First-principles data

Crystal	Symmetry	Method	Energy offset between the first and second valence bands [eV]
Tl2HgSnS4	I-42m	r²SCAN+rVV10	0.97
C8H5NO3	P21/c	r²SCAN+rVV10	0.00
Nb2SbO7F	Cmmm	r2SCAN meta-GGA	0.12
Zn3AsAt3	Pm	r²SCAN+rVV10	0.02
Ag2In2SnS6	C2/m	r2SCAN meta-GGA	0.30
Cs3Br2F	Cmcm	r²SCAN+rVV10	0.25
CdAu2Br4	I-42m	r²SCAN+rVV10	0.00
Bi4MgO8	P1	r2SCAN meta-GGA	0.29
AgScSe2	R3m	r2SCAN meta-GGA	0.00
Na4O(CO3)	P1	r2SCAN meta-GGA	0.41
CsRb2NbTe4	I-42m	r²SCAN+rVV10	0.07
NaAu3HfTe4	P-43m	r²SCAN+rVV10	0.00
CaBeB2O5	P21/c	r2SCAN meta-GGA	0.00
C14H20N2O3S	P-1	r²SCAN+rVV10	0.07
TlCd2PaO6	R3	r2SCAN meta-GGA	0.25
KSc(CO3)2	R-3	r2SCAN meta-GGA	0.00
CsTaPS6	P21/c	r²SCAN+rVV10	0.00
C12H14AgF6N6Sb	C2/c	r²SCAN+rVV10	0.00
C10H6Cl2N2O2	P21/c	r²SCAN+rVV10	0.00
Li2O2 (dilithium peroxide)	R3m	r2SCAN meta-GGA	0.00
K5InMo4O16	C2/c	r2SCAN meta-GGA	0.00
Li2PbMgCl6	R3	r2SCAN meta-GGA	0.60
BaYAgS3	C2/m	r²SCAN+rVV10	0.49
RbInThBr6	P-31c	r²SCAN+rVV10	0.00
Er(IO3)3	P21/c	r2SCAN meta-GGA	0.00
BaSi2TeO8	C2/m	r2SCAN meta-GGA	0.09
ordered Ba0.5Ca0.5SnO3	Pmn21	r2SCAN meta-GGA	0.00
ScSi4B18C	C2/m	r2SCAN meta-GGA	0.00
C10H8Cl2I2N2Pt	C2/c	r²SCAN+rVV10	0.00
Zr2Ni2GaSb	I-42d	r2SCAN meta-GGA	0.00
AgIn5Te4Se4	P-42m	r²SCAN+rVV10	0.00
Ca2AlGeP	P21/m	r2SCAN meta-GGA	0.21